crystal  symmetry  system  theory  calculated smallest direct gap [eV]
SrCa5O6  C2/m  (010) surface, 10.3 Å film  GW (G0W0@r2SCAN)  3.828
beta-strontium cyanamide(10-10)  -  6.8 Å thick film  HISS  3.289